compound  space group  method  shear modulus μ [GPa]  elastic modulus (E) [GPa]
Nb2Se2S  P21/m  r²SCAN+D4  51  127
Fe4Zn  #87  r²SCAN  55  148
CrOF  #31  r²SCAN+U+rVV10  76  200
Y4AlSe2  I4/mmm  r²SCAN  38  96
Mg8Al8SbO8N7  #1  r²SCAN  66  170
Tm2Cu2Pb  #127  r²SCAN  44  111
MnNiAl2  #123  r²SCAN  77  188
Tb(SeO3)Br  #62  r²SCAN+rVV10  20  53
L12 Ni3Cu  -  r²SCAN  88  231
Ag5Hg4P8Cl5  #12  r²SCAN+rVV10  21  56
Li4Ba3Bi4  Immm  r²SCAN  22  54
Rb4AuO4  #87  r²SCAN  8  23
Rh3SnB  #127  r²SCAN  74  198
ScTe  Fm-3m  r²SCAN  32  83
CuSbTe  #62  r²SCAN  23  61
YHf3N4  #166  PBEsol  163  403
Lu16Cu15NiO48  #2  r²SCAN+U  71  185
TbZnGe  #194  r²SCAN+rVV10  65  157
LiPr2(CN2)2F3  #15  r²SCAN  42  111
La2GaTe  #63  r²SCAN+rVV10  31  79
ErCuAs2  #129  r²SCAN  52  134
LiPb3  #139  r²SCAN  7  19
Ag2InAlO4  #10  r²SCAN  45  123
HfTa5Mo6  #71  r²SCAN  63  173
Th2In  #140  r²SCAN+rVV10  30  78
β-lithium gallium oxide  -  r²SCAN  50  129
LiGd2S3  C2/c  r²SCAN+rVV10  45  112
Ti3Pt4Sb4  #121  r²SCAN  50  134
LiSc15C8  P3m1  r²SCAN  30  80
HfNiAl  P-62m  r²SCAN+rVV10  82  210
RbYO2  #166  r²SCAN  52  130
GaAlO3  Pna21  r²SCAN+rVV10  93  244